Q: What does r²SCAN+rVV10 give for MoIn26P27 in F-43m?
A: The atomic volume is 25 A^3/atom.

Q: What does r2SCAN give for Mg16ReSb7N24(10-1) in Pm?
A: The E_surf is 1.3 J m⁻².

Task: estimate the r²SCAN+rVV10 result for Na3InGa2O6 in C2/m.
Answer: mass density 5.36 g/cm³, E_compound − E_competing phases 22 meV/atom and cohesive energy 4.46 eV per atom

Q: What does r2SCAN give for ErSc4SbAs4 in I4/m (face: (0 0 1))?
A: The average surface energy of the equilibrium crystal shape is 0.66 J m⁻², the area fraction of the dominant facet family in the Wulff shape is 63 %, the Wulff shape flatness is 1.17, the elongation of the Wulff shape is 1, the Wulff crystal sphericity is 0.80 and the E_form (5 nm NP) is -1.354 eV per atom.

Task: estimate the r²SCAN+rVV10 result for Ta5Mo5S2 in Immm.
Answer: atomic volume 18 A^3/atom

Task: estimate the r²SCAN+rVV10 result for 1T-MoS2(0001).
Answer: vacuum work function 5.3 eV
When MoS2 (phase not stated) is measured, the work function is 4.85 eV (effective work function of 2D material layer, surface not stated clean, KPFM).

Q: What does r²SCAN+rVV10 give for Ba3P6O6N8 in P-3?
A: The net magnetization is 0.0 Bohr magnetons per atom.

Task: estimate the r²SCAN+rVV10 result for ordered AlSb0.75As0.25 in Pmn21.
Answer: atomic volume 27 A^3/atom

Q: What does r2SCAN give for orthorhombic perovskite BiInO3(110) in Pna21?
A: The E_surf is 0.8 J m⁻².

Q: What does HSE06 give for LuCuS2 in Pnma?
A: The net magnetization is 0.0 Bohr magnetons per atom.

Task: estimate the r2SCAN result for V13WS26 in P-3 (remark: the magnetic order is undecided).
Answer: highest magnetic moment on any atom 1.43 μB, μ_0M 0.29 T, spin polarization ratio at the Fermi energy (absolute value) 89 % and energy change from FM to the most stable non-FM ordering 3 meV per magnetic atom

Q: What does r2SCAN give for Ra3BaSrO(O2)4 in P4/nmm?
A: The net magnetization is 0.0 Bohr magnetons per atom.

Task: estimate the vdW-DF-cx result for 3R-TaS2.
Answer: calculated band gap 0.0 eV

Q: What does r²SCAN+rVV10 give for BaSc3Bi in I4/mmm?
A: The highest magnetic moment on any atom is 0.64 μB, the μ_0M is 0.06 T, the spin polarization ratio at the Fermi energy (absolute value) is 12 % and the energy change from FM to the most stable non-FM ordering is -31 meV per magnetic atom.

Q: What does r²SCAN+D4 give for BiCu2SbS4 in Cm?
A: The atomic volume is 21 A^3/atom.

Q: What does r2SCAN give for CeSiO(130) in Cmcm?
A: The E_ad (intact NH3, r2SCAN) is -0.86 eV.